DFT results

1. HZO (Pc), Hf-site Rh, polar orthorhombic phase, Hf and Zr in alternate (001) planes, charge 0, spin 1/2, about C1 symmetry, nucleus: Rh with 6 O at 1.94 to 2.09 Å, part of the defect and with the most spin: PBEsol on HSE06 geometries spin density integrated over the atom's Voronoi cell 0.611 electrons